Simulation summary

Si7C (P-43m, #215), +3.6% [110]/[001] shear strain; PET-OMat-S (machine-learned potential); strain energy per atom 5.544 meV atom⁻¹; τ_shear 2.645 GPa